compound, space group, system, functional, remark, result
4H-SiC, -, "complex formed by Si-site vanadium and Si-site Mg, 4H polytype, charge +1, spin 1, on the hexagonal site of Si and the quasi-cubic site of Si, about Cs symmetry, nucleus: Si with 4 C at 1.84 to 1.88 Å, 1.84 Å from the atom with the most spin, mean of 2 alike", hybrid DFT (HSE06), -, Voronoi atomic spin population ρ -0.001 electrons; s contribution to the site's PAW-sphere spin magnetisation -0.003 electrons; PAW-sphere p spin population of the atom -0.006 electrons; d contribution to the site's PAW-sphere spin magnetisation 0.007 electrons
monoclinic HfO₂, "P2₁/c, No. 14", "W-La pair (WHf–LaHf), charge -2, spin 3/2, about C1 symmetry, nucleus: Hf with 7 O at 2.01 to 2.25 Å, 3.87 Å from the atom with the most spin", hybrid DFT (HSE06), -, Voronoi atomic spin population ρ 0.027 electrons; s contribution to the site's PAW-sphere spin magnetisation 0.001 electrons; PAW-sphere p spin population of the atom 0.001 electrons; d contribution to the site's PAW-sphere spin magnetisation 0.027 electrons
ordered Hf₀.₅Zr₀.₅O₂, "Pc, No. 7", "Y-La pair (YZr–LaHf), polar orthorhombic phase, Hf and Zr in alternate (001) planes, charge -1, spin 1/2, about C1 symmetry, nucleus: Hf with 7 O at 2.07 to 2.20 Å, 2.13 Å from the atom with the most spin", DD-PBE0 on HSE06 geometries, this charge is never the stable one; the defect's images may have set the spin's place, Voronoi atomic spin population ρ -0.007 electrons
Si-I, -, "Te-Al pair (TeSi–AlSi), charge 0, spin 1/2, about C3v symmetry, nucleus: Te with 3 Si at 2.62 Å and 1 Al at 2.69 Å, part of the defect, 2.62 Å from the atom with the most spin", DD-PBE0 on HSE06 geometries, the cell is far too small for this state, Voronoi atomic spin population ρ 0.028 electrons
monoclinic ZrO2, P21/c, "Cr on Zr's site, charge 0, spin 1, about C1 symmetry, nucleus: Cr with 6 O at 1.79 to 2.33 Å, part of the defect and with the most spin", hybrid DFT (HSE06), -, Voronoi atomic spin population ρ 2.062 electrons; s contribution to the site's PAW-sphere spin magnetisation 0.020 electrons; PAW-sphere p spin population of the atom 0.017 electrons; d contribution to the site's PAW-sphere spin magnetisation 2.034 electrons